First-principles data

| Formula | Space group | Case | Theory | Remark | Result |
|---|---|---|---|---|---|
| orthorhombic Li2Mg2O12S3 | No. 60 | vacant lithium site | r2SCAN with HSE06 band edges | further charges may be stable | unpaired electrons (charge 0) 1; unpaired electrons (charge -1) 0.00 |
| monoclinic zinc tungstate (ZnWO4) | No. 13 | aluminum substituting for zinc | r2SCAN with HSE06 band edges | further charges may be stable | unpaired electrons (charge +1) 0.00; unpaired electrons (charge 0) 1 |
| monoclinic Ga4MgO7 | No. 15 | magnesium-on-gallium antisite defect, 8f (0.12, 0.44, 0.71) | r2SCAN with HSE06 band edges | - | unpaired electrons (charge +1) 0.00; unpaired electrons (charge 0) 1; unpaired electrons (charge -1) 0.00 |
| orthorhombic As4Mg5Rb2 | No. 63 | copper substituting for magnesium, 8g site at (0.14, 0.37, 0.25) | r2SCAN+rVV10 with HSE06 band edges | further charges may be stable | unpaired electrons (charge 0) 1; unpaired electrons (charge -1) 0.00 |
| monoclinic Ca4GeN4 | No. 14 | germanium-on-nitrogen antisite defect, 4e (0.4, 0.52, 0.61) | r2SCAN with HSE06 band edges | further charges may be stable | unpaired electrons (charge +2) 1; unpaired electrons (charge +1) 0.00; unpaired electrons (charge 0) 1; unpaired electrons (charge -1) 0.00 |
| orthorhombic AsBa2BrSe3 | No. 62 | tin substituting for arsenic | r2SCAN+rVV10 with HSE06 band edges | - | unpaired electrons (charge +1) 0.00; unpaired electrons (charge 0) 1; unpaired electrons (charge -1) 0.00 |
| sinoite (disilicon dinitride oxide) | - | silicon self-interstitial | r2SCAN with HSE06 band edges | - | unpaired electrons (charge +3) 1; unpaired electrons (charge +2) 0.00; unpaired electrons (charge +1) 1; unpaired electrons (charge 0) 0.00; unpaired electrons (charge -1) 1; unpaired electrons (charge -2) 0.00 |
| MgSb2O4 | P42/mbc | N on O's site, site 8g at 0.18 0.68 0.25 | r2SCAN with HSE06 band edges | - | unpaired electrons (charge +2) 1; unpaired electrons (charge +1) 0.00; unpaired electrons (charge 0) 1; unpaired electrons (charge -1) 0.00 |